First-principles data

Si0.5Ge0.5(100)-(2×1) with its dimer atoms each bearing one Cl, etch step (*Ge)(*GeCl)(*Si)SiCl + Cl2(g) → (*GeCl)(*Si)SiCl2 + *GeCl (Cl2 breaking the Si-Ge back bond), 1.22 nm² supercell; r2SCAN+rVV10 (remark: one random arrangement of the alloy); length of the Si–Cl bond formed in the reaction, in the product geometry 2.08 Å; length of the Ge–Cl bond formed in the reaction, in the product geometry 2.25 Å
cubic SiC (3C, F-43m) doped with 4.5×10²⁰ cm⁻³ Te (0.926% of the C sites), non-SOC calculation, ordered array of neutral impurities, host at its undoped r2SCAN lattice constants; LAK on r2SCAN geometries (remark: not checked against measurements); shift of the valence band maximum on doping, referenced to the host atomic cores 0.006 eV; Bloch spectral weight of the VB edge 96 %; atom-projected weight of Te at the valence band edge E_V 2.8 %; CBM energy of the doped crystal relative to the pristine CBM, after alignment at the host cores -0.126 eV; conduction-band-edge spectral weight after doping 97 %; Te share of the CB edge 1.8 %
atomic H adsorbed on N-terminated ε-TaN(10-11); rev-vdW-DF2; net QTAIM charge on the adsorbate -0.52 e; adsorbate-induced work function change, one adsorbate per 1.12 nm² -0.01 eV; wavenumber of the stiffest harmonic adsorbate mode 1359 cm⁻¹
conversion of SiF2(SiH3)2 and NH3 to SiF2(NH2)(SiH3) and SiH4 in an aqueous medium, 1 M undissociated species in pure water, implicit solvent only; LC-ωPBE-D3(BJ)/SMD//B3LYP-D4 (remark: checked against only a few measurements); Gibbs free energy of reaction at 25 °C -84.1 kJ mol⁻¹
gaseous InMe(OH)2⁻, doublet, anion of: dihydroxo(methyl)indium; ωB97X-D3(BJ); indium–carbon distance 2.209 Å; shortest central atom–ligand distance d(In–O) 2.086 Å; longest centre–ligand distance r_max(In–O) 2.098 Å; min ∠C-In-O 107 °; largest C–In–O bond angle 110 °; O-In-O bond angle 102 °
bulk InAs (F-43m) in which 1.56% of the arsenic sites are occupied by bismuth (impurity density 2.8×10²⁰ cm⁻³), periodically repeated neutral impurity, at the pure host's r2SCAN+rVV10 lattice constants, SOC not included; TASK on r2SCAN geometries (remark: not checked against measurements); rms electron–impurity matrix element times supercell volume at momentum transfer 0.45 Å⁻¹, 1.25 eV from the band edge 54 eV Å³
OCHNCHO(ads) on Cu(111); RPBE//rev-vdW-DF2 (remark: the same calculation in rev-vdW-DF2 missed its lab check); E_f (vs. H2O(g), CH4(g), NH3(g), H2(g)) 4.52 eV
TS1 structure on the aqueous-phase pathway for Si–O scission of Si(OSiH3)2(OH)-OSiH3 (a molecular model of SiO2) by the OH⁻ anion, 3 further explicit waters, etchant at 1 mol/L, associative path; at this point: Si-O forms and 2 H transfers; B3LYP-D4/C-PCM; Si–O distance to the leaving group 1.652 Å; imaginary frequency (absolute value) 197 cm⁻¹; forming Si–O bond distance 2.111 Å; angle θ between the incipient bond and the bond to the leaving group (LG) 84 °
*Mo(CH2CHCH) → *Mo + *CH2CHCH on Mo(110); r2SCAN+rVV10//rev-vdW-DF2 (remark: this method puts whole depositions too far uphill); ΔE_r (each adsorbed species calculated separately) -0.26 eV
first transition state in the aqueous cleavage of the Si-O bond of Si(OSiH3)F2-OSiH3 (a cluster model of SiO2) by water (helped by NH4⁺), 3 further explicit waters, etchant at 1 mol/L, associative path; at this point: Si-O forms; ωB97M-V/SMD//B3LYP-D4; bond order (Wiberg) of the Si–O linkage to the departing fragment 0.72; IAO net charge q(Si) of the central atom 2.00 e; net atomic charge of the leaving O from IAO population analysis -1.01 e; Wiberg index of the developing Si···O bond 0.22
gaseous CFBrI⁻, singlet, anion of: bromofluoroiodomethyl radical; ωB97X-D3(BJ); carbon–fluorine distance 1.355 Å; carbon–bromine distance 2.102 Å; carbon–iodine distance 2.368 Å; θ(Br–C–F) 102 °; θ(Br–C–I) 102 °; θ(F–C–I) 102 °
P at the [1-210](10-12) STGB in hcp Ru (tilt axis [1-210], boundary plane (10-12)), solute concentration at the boundary of 1 atom/0.69 nm²; PBEsol (remark: the same calculation in r2SCAN missed its lab check); solute binding energy at the most stable site relative to a substitutional site in bulk Ru, negative if bound -1.52 eV
amorphous In-Ga-Zn oxide (In:Ga:Zn = 1:1:4), O atom (bonded to 4 Zn; to 1 Ga and 3 Zn without the defect; 2.60 Å from the defect) at an O vacancy (charge +2; the missing O was bonded to 1 Ga and 3 Zn; nearest metals Zn at 2.2 Å, Zn at 2.4 Å, Ga at 2.4 Å, Zn at 2.6 Å and Ga at 3.1 Å); LAK on r2SCAN geometries (remark: such values missed their lab check; a learned potential made the glass; the sign means little, as η is near 1); ¹⁷O QCC (C_Q) -1.87 MHz
NH2/NH-terminated β-Si3N4(0001) with 6.0 NH2 nm⁻² and 6.0 NH nm⁻², C atom (in C7H13HfN2; bonded to 3 H and N; one of 2 alike) of the adsorbed product of the step N-Hf(C5H5)(NMe2)2* + NH3 → N-Hf(C5H5)(NH2)(NMe2)* + HNMe2 (earlier: HfCp(NMe2)3 binds at N-H and loses NMe2 as HNMe2), at a coverage of 0.67/nm²; HSE06 ΔSCF on r2SCAN+rVV10 geometries (remark: not checked against measurements; the product may have lower forms); XPS C 1s chemical shift referenced to C bonded to 3 H and one N in gaseous tris(dimethylamido)cyclopentadienylhafnium -1.04 eV
second saddle point along the reaction path for Mo–O bond rupture by HCl in water-solvated MoO2(OH)-OMoO2OH (cluster model for MoO3), 3 further explicit waters, etchant at 1 mol/L, its parts already together, a path on which the metal first binds the new group; at this point: H transfer; B3LYP-D4/C-PCM; Mo–O distance to the leaving group 2.007 Å; imaginary frequency (absolute value) 634 cm⁻¹
Al(OH)2(H2O)-NHAl(OH)2(H2O) + 2 HF reaction (aqueous, Al-N cleavage, AlN cluster model), 1 M pre-complexed etchant, +3 explicit H2O, new metal-ligand bond forms first; ωB97M-V/SMD//B3LYP-D4 (remark: this method missed its lab check; no saddle was found, so a constrained structure stands in for it; includes the metal's uptake of water; the metal may hold too few waters; forms with a further bridge, which can be much lower, were left out); ΔG(TS3, Al–N cleavage) vs. separated reactants at 25 °C -42.8 kJ mol⁻¹
As2Se3 (space group C2/m), Zn on As's site, on the 4i site with 6 Se neighbours at a mean 2.68 Å, with the pure elements as reservoirs; rev-vdW-DF2 with HSE06 band edges (remark: not checked against measurements); formation energy with the Fermi level at midgap -0.61 eV; ground-state defect charge for E_F − E_V = E_g/2 -1 e
lone Mo adatom on the Pb-alloyed W(110) surface, with Pb in 25% of top-layer sites; r2SCAN+rVV10 (remark: the adatom is metastable, as it's lower once it enters or rearranges the surface; the added element's arrangement is assumed); energy change on exchange with a top-layer atom -2.361 eV
layered hexagonal (held flat) Ga0.75Sc0.25N with Y on 4.17% of the cation sites, stress-free, one quasi-random Ga34Sc12Y2N48 cell; r²SCAN (remark: not checked against measurements); ΔE vs. wurtzite (B4) 253.9 meV per formula unit
pair of neutral B and Cs atoms in vacuum, lowest potential curve found, separated-atom asymptote set to zero; scalar-relativistic Hartree-Fock (remark: not checked against measurements); V(r = 2 Å) 2.047 eV; V(r = 2.2 Å) 0.827 eV; V(r = 2.4 Å) 0.118 eV
threefold-coordinated Ga atom with one dangling bond and three N neighbours, near the interface between SiO2 and the polar faces of GaN, 0.7 Å into the GaN from interface 1, the Ga face, (0001), of GaN against SiO2, total charge 0, reaction: among the atoms of Ga• + HCl, a step that breaks O-H and forms Ga-Cl; RPBE (remark: one path at one site in one model; not checked against measurements); initial-state energy relative to the isolated neutral dangling bond and gas-phase HCl 0.49 eV; reaction energy from isolated reactants to isolated products 1.43 eV
non-crystalline Nb2O5, one H2 molecule, single-cell bottleneck in a ring containing 5 niobium and 5 oxygen atoms, center-to-nearest-atom distance 1.75 Å in the pristine glass, closest approach 2.12 Å between H and O; r2SCAN+rVV10 (remark: a learned potential made the glass); length of the diffusive jump over the energy barrier 3.4 Å; maximum net displacement of a glass atom in the jump over the barrier 0.3 Å; E_TS − E(shallower site) for that single hop at coarser settings 0.66 eV; single-hop migration barrier from the deeper site (coarser settings) 0.71 eV
zinc oxide (ZnO), N dopant on an O site paired with a N dopant on an O site (N_O–N_O), charge +1, spin 1/2, about C1 symmetry, nucleus: N with 1 N at 1.18 Å and 2 Zn at 2.10 to 2.16 Å, part of the defect and with the most spin; r2SCAN on HSE06 geometries (remark: this charge is never the stable one); ¹⁴N nuclear quadrupole coupling constant 4.75 MHz; integrated spin magnetization in the atom's Voronoi volume 0.425 electrons
reaction Zn(hfac)* → Zn* + hfac* on Ir(111), hfac: hexafluoroacetylacetonate; harmonic transition-state theory on r2SCAN+rVV10//rev-vdW-DF2 (remark: the same calculation in rev-vdW-DF2 missed its lab check on barriers); log₁₀ of the forward rate constant k_f (s⁻¹) at 200 °C 6.2; log₁₀ of the forward rate constant k_f (s⁻¹) at 300 °C 7.2; log₁₀ of the forward rate constant k_f (s⁻¹) at 400 °C 8.0; log10 k_b (s⁻¹ per site, unit coverages) at 300 °C 10.7
amorphous InGaZnO4 (a-InGaZnO4), Zn atom (neighbours O at 1.91, 1.97 and 2.03 Å; H at 1.67 Å; nearest metal Ga at 3.08 Å; 1.58 Å from the defect) at an O vacancy holding one H (charge -1; as H on metal; the missing O was bonded to 2 In, 1 Ga and 1 Zn; nearest metals Zn at 1.6 Å, Ga at 2.2 Å, In at 2.4 Å, Ga at 3.1 Å and In at 3.3 Å); HSE06 ΔSCF on r2SCAN geometries (remark: not checked against measurements; a learned potential made the glass; metals trap two of the electrons, and in HSE06 such forms are almost never as stable as charge +1; without the cell's charged background, about 0.2 eV higher per unit of positive charge); Zn 2p core-level binding energy shift relative to the Zn average in the defect-free film -0.12 eV
amorphous In-Zn-O with In:Zn = 1:1, O atom (bonded to 2 In and 2 Zn; 2.87 Å from the defect) at interstitial H (charge +1; as a hydroxyl; nearest metals Zn at 2.2 Å, Zn at 2.4 Å, Zn at 2.5 Å, In at 2.6 Å and In at 2.7 Å); HSE06 on r2SCAN geometries (remark: such values missed their lab check; a learned potential made the glass; includes a lasting rearrangement of the glass); ¹⁷O QCC (C_Q) 1.64 MHz
SiH2CH2CHCH2* → CH2CHCH2* + SiH2* reaction on nickel-terminated δ-Ni2Si(100) (axes b < a < c); harmonic transition-state theory on optB88-vdW//rev-vdW-DF2 (remark: the same calculation in rev-vdW-DF2 missed its lab check on barriers); log₁₀ of the forward rate constant k_f (s⁻¹) at 200 °C 1.5; log₁₀ of the forward rate constant k_f (s⁻¹) at 300 °C 3.6; log₁₀ of the forward rate constant k_f (s⁻¹) at 400 °C 5.1; log10 k_b (s⁻¹ per site, unit coverages) at 300 °C 6.2
bare Si(100) p(2×2) surface with tilted dimers, C atom (bonded to N and 2 C; one of 2 alike) of intact adsorbed benzotriazole, at a coverage of 0.85/nm²; PBEsol ΔSCF on r2SCAN+rVV10 geometries (remark: its lab check passed, but had no case like this; less sure, as electrons probably drifted into a level that the hole pulls down); E_B(C 1s) (adsorbate-free surface E_vac = 0, calibrated to one experimental line) 291.03 eV
gas-phase dissociative ionization e⁻ + GeCl2(OEt) → GeCl2⁺ + OEt + 2 e⁻; B2GP-PLYP-D3(BJ)//ωB97X-D3(BJ) (remark: not checked against measurements; a structure keeps a stray imaginary mode); thermochemical reaction threshold ΔE(0 K) 11.85 eV
gaseous SO3, name: sulfur trioxide; ωB97M-V//ωB97X-D3(BJ); contribution of oxygen 2p atomic orbitals to the molecular orbital that loses an electron on vertical ionization 100 %; root-mean-square (RMS) radius of the orbital from which the electron is removed in vertical ionization 1.6 Å
three-step thermal ALD of NiSi2 with NiCl2, SiH4 and H2 pulses, in that order, on Si-terminated NiSi2(111), doses: 10 Pa for 2 s then 100 Pa for 10 s then 100 Pa for 10 s, with 5 s purges; a mean-field microkinetic model on r2SCAN+rVV10//rev-vdW-DF2 (worse than guessing on published processes) (remark: this model missed its lab check; growth from the precursor alone may be false; some by-products' volatility is assumed; saturation is unsure, as dense layers rebuild the surface; self-limited growth, off the film's composition; the amount may depend on the film's assumed reach); net GPC (Ni, 300 °C) 3.1 atoms/nm²; net GPC (Si, 300 °C) 1.9 atoms/nm²
OH-covered a-SiO2 with 4.1 OH nm⁻², reaction O-H* + SiPh(OMe)3 → O-SiPh(OMe)2* + MeOH (first ligand exchange), 1.45 nm² supercell; transition-state theory on rev-vdW-DF2//r2SCAN+rVV10 (remark: r2SCAN+rVV10 missed its lab check on barriers; one patch of a glass that a learned potential made); log10 k (s⁻¹) for barrier crossing from the adsorbed state, 100 °C -4.6; log10 k (s⁻¹) for barrier crossing from the adsorbed state, 200 °C -1.0; log10 k (s⁻¹) for barrier crossing from the adsorbed state, 300 °C 1.3; log10 k (s⁻¹) for barrier crossing from the adsorbed state, 400 °C 3.0